Calculated properties

According to hybrid DFT (HSE06), Ga_As near the HfO2/GaAs(110) interface (1.1 Å into the GaAs from interface 1, the upper (110) face of GaAs against HfO2, at a site bonded to 3 Ga + 1 Hf) (remark: one site in one model) has a M_tot (spin) for charge state -1 of 1 μB, a minimum bond length at the Ga atom (Ga–Ga bond), charge state -1 of 2.410 Å, a partial charge of the gallium atom from intrinsic atomic orbitals, charge state -1 of -0.43 e and a peak single-atom spin from Hirshfeld population analysis, on Ga, in the -1 charge state of 0.40 μB. At the HSE06 (partly with r2SCAN force constants) + T-matrix and Boltzmann transport level, the point defect Pt_i in germanium-I (neutral) (remark: the same calculation in r2SCAN missed its lab check; from a small supercell, whose images affect the defect strongly; rough, as an atom is too loosely held to be harmonic) shows a defect concentration giving ΔκL/κL,0 = −10% at room temperature of 2.7e+18 per cm³ and a defect concentration giving ΔκL/κL,0 = −50% at room temperature of 7.1e+19 per cm³.